Computed values

Within r²SCAN, La5Si4 [Pnma] is found to have a density of 5.25 g/cm³, an energy above competing phases of 9 meV/atom, a cohesive energy of 5.02 eV/atom and a states at Fermi level of 0.35 per eV per atom. Measurements on La5Si4 (P41212) find a density of 5.372 g/cm³ (X-ray).
Within r²SCAN, inverse spinel Mg2TiO4 [Imma, no. 74] is found to have a density of 3.56 g/cm³, an energy above competing phases of 26 meV/atom and a cohesive energy of 5.92 eV/atom. Experiment gives Mg2TiO4 (Fd-3m) a density of 3.52 g/cm³ (293 K).
Within r²SCAN, monoclinic Ca2LaCu4O8 [P2/c, no. 13] is found to have a density of 5.24 g/cm³, an energy above competing phases of 31 meV/atom, a cohesive energy of 5.00 eV/atom and a states at Fermi level of 0.14 per eV per atom.
Within r²SCAN+rVV10, trigonal V14SiCH3Se28 [P3, no. 143] is found to have a density of 4.67 g/cm³, an energy above competing phases of 55 meV/atom, a cohesive energy of 4.26 eV/atom and a states at Fermi level of 0.22 per eV per atom.
triclinic NaLiSn3O7 [P-1, no. 2] was studied in r²SCAN+rVV10, where its density equals 5.26 g/cm³, its energy above competing phases equals 99 meV/atom and its cohesive energy equals 4.66 eV/atom.
Zr2N2Po [P21/m] was studied in r²SCAN, where its density equals 7.29 g/cm³ and its cohesive energy equals 6.17 eV/atom.
Within r²SCAN, trigonal Re5CN [P-3m1, no. 164] is found to have a density of 19.01 g/cm³, an energy above competing phases of 6 meV/atom, a cohesive energy of 7.25 eV/atom and a states at Fermi level of 0.23 per eV per atom.
Within r²SCAN+rVV10, rhombohedral Cd2SiO4 [R-3, no. 148] is found to have a density of 5.48 g/cm³, an energy above competing phases of 76 meV/atom and a cohesive energy of 4.71 eV/atom.
Within r²SCAN, triclinic Si39C41 [P1, no. 1] is found to have a density of 3.23 g/cm³, an energy above competing phases of 41 meV/atom and a cohesive energy of 6.43 eV/atom.
Within r²SCAN, SrCa2O3 [P-3m1] is found to have a density of 4.02 g/cm³, an energy above competing phases of 25 meV/atom and a cohesive energy of 5.53 eV/atom.
Within r²SCAN+rVV10, Sr2ZnGe2OSe6 [P-421m] is found to have a density of 4.73 g/cm³, an energy above competing phases of -6 meV/atom and a cohesive energy of 4.04 eV/atom.
tetragonal SrSmTl2 [P4/mmm, no. 123] was studied in BEEF-vdW, where its density equals 8.38 g/cm³ and its states at Fermi level equals 0.77 per eV per atom.
TaWAu [P4/nmm] was studied in GGA-PBEsol, where its density equals 18.72 g/cm³, its energy above competing phases equals 81 meV/atom and its states at Fermi level equals 0.71 per eV per atom.
tetragonal Ti10Nb2Mo4N15 [I4/mmm, no. 139] was studied in r²SCAN, where its density equals 6.77 g/cm³, its energy above competing phases equals 42 meV/atom, its cohesive energy equals 6.46 eV/atom and its states at Fermi level equals 0.46 per eV per atom.
orthorhombic Ni2Si was studied in r²SCAN, where its density equals 7.56 g/cm³, its energy above competing phases equals -44 meV/atom, its cohesive energy equals 5.19 eV/atom and its states at Fermi level equals 0.47 per eV per atom. In experiments on it, the density is 7.23 g/cm³ (orthorhombic).
Within r²SCAN+rVV10, rhombohedral HgIn2Se3S [R-3m, no. 166] is found to have a density of 6.48 g/cm³, an energy above competing phases of 10 meV/atom and a cohesive energy of 3.04 eV/atom.